Simulation summary

polar Pca2₁ ZrO2 containing Y on 6.25% of cation sites together with compensating O-site vacancies on 1.56% of O sites, +1% biaxially strained (111) film, disorder represented by a single Zr30Y2O63 SQS, concerted polarization flip along the tetragonal pathway / HSE06 on r²SCAN+rVV10 geometries / calculated band gap (at the transition state) 5.15 eV
rutile TiO2/HfO2 (110) superlattice, repeat unit of 3 + 1 cation layers, cell fully relaxed in Pm symmetry / r²SCAN+rVV10 (remark: not checked against measurements; the rutile cell can't hold a distortion that may lower it) / calculated band gap 2.47 eV
P42/nmc ZrO2 containing 6.25 cation% Y, 6.25 cation% Gd and compensating vacancies on 3.12% of O sites, relaxed lattice parameters and positions (zero stress), one Zr28Y2Gd2O62 SQS, no configurational averaging / HSE06 (remark: not checked against measurements; the tetragonal cell is distorted, and is tetragonal only on average; 4f levels left out) / calculated band gap (counting any defect levels) 5.61 eV
rutile TiO2, (100) film strained 50% of the way to the lattice of MoO2, space group Pnnm / HSE06 on r²SCAN+rVV10 geometries (remark: not checked against measurements) / calculated band gap 3.50 eV
rutile TiO2 with 1 Be_Ti and 2 H_i per 16-f.u. cell, minimum-energy configuration among those examined, symmetry P1, at zero applied stress / DD-PBE0 on r²SCAN+rVV10 geometries (remark: not checked against measurements; the rutile cell is partly reconstructed; the rutile cell can't hold a distortion that may lower it) / calculated band gap 3.29 eV
Pca2₁ ZrO2 with 3.12% Nb on cation sites and 1.56% N on anion sites, unstressed, a single quasi-random Zr31NbO63N supercell, uniform P reversal in which polar and spacer layers trade places / HSE06 on r²SCAN+rVV10 geometries (remark: the band's highest image may be no saddle; another path to the same state is lower) / calculated band gap (at the transition state) 4.90 eV
Al0.67Sc0.33N (wurtzite), La content 8.33% of cation sites, (0001) film, +3% biaxial strain, one Al28Sc16La4N48 SQS / r²SCAN+rVV10 (remark: the same calculation in HSE06 missed its lab check) / calculated band gap (counting any defect levels) 2.75 eV
polar orthorhombic Pca2_1 phase of HfO2 with 12.5% of its cations replaced by Al plane by plane in adjacent planes normal to its a axis and 3.12% of its O sites vacant for charge compensation, Hf28Al4O62 simulation cell under stress-free conditions, homogeneous 180° switching through the Pbcm structure with oxygen crossing the metal-atom planes / HSE06 on r²SCAN+rVV10 geometries / calculated band gap (at the transition state) 4.97 eV
wurtzite-structure GaN containing 16.7 at.% zinc and 16.7 at.% titanium relative to total cations, (0001) film, -2% biaxial strain, one Ga32Zn8Ti8N48 SQS / r2SCAN (remark: the same calculation in HSE06 missed its lab check) / calculated band gap (counting any defect levels) 1.46 eV
TiO2 (anatase, 16 f.u.) with 2 of the Ti sites occupied by Dy and 1 of the O sites vacant, lowest-energy ordering sampled, stress-free Pm structure / LDA (remark: not checked against measurements; the anatase cell is probably only metastable; 4f levels left out) / calculated band gap 2.23 eV
ferroelectric orthorhombic phase of HfO2 with 75% Zr on cation sites, the dopants filling neighbouring cation layers perpendicular to [010] one after another, Zr24Hf8O64 simulation cell under stress-free conditions, homogeneous 180° switching through the Pbcm structure with oxygen crossing the metal-atom planes / HSE06 on r²SCAN+rVV10 geometries / calculated band gap (at the transition state) 5.56 eV
polar orthorhombic (Pca21) Hf0.5Zr0.5O2 with Y on 12.5% of the cation sites and Nb on 12.5% of the cation sites, unstressed, a single quasi-random Hf12Zr12Y4Nb4O64 supercell, uniform P reversal in which polar and spacer layers trade places / HSE06 on r²SCAN+rVV10 geometries (remark: another path to the same state is lower) / calculated band gap (at the transition state) 5.06 eV
Pca2₁ Hf0.5Zr0.5O2 with 3.12% Gd on cation sites and 1.56% F on anion sites, fully relaxed, one Zr16Hf15GdO63F SQS, uniform switching through the tetragonal P4_2/nmc structure / HSE06 on r²SCAN+rVV10 geometries (remark: 4f levels left out) / calculated band gap (at the transition state) 5.97 eV
rocksalt-structured AlN with 16.7% of its cation sites taken by Zn and 8.33% by V, relaxed lattice parameters and positions (zero stress), one Al36Zn8V4N48 SQS, no configurational averaging / HSE06 on r²SCAN+rVV10 geometries (remark: this method missed its lab check) / calculated band gap (counting any defect levels) 1.36 eV
monoclinic (P21/c) Hf0.5Zr0.5O2 with S on 3.12% of the anion sites, relaxed lattice parameters and positions (zero stress), one Hf16Zr16O62S2 SQS, no configurational averaging / LDA (remark: not checked against measurements) / calculated band gap (counting any defect levels) 2.45 eV
polar orthorhombic (Pca21) ZrO2, (001) film at -3% biaxial strain, uniform polarization reversal with the polar and spacer layers swapping roles / HSE06 on r²SCAN+rVV10 geometries / calculated band gap (at the transition state) 5.77 eV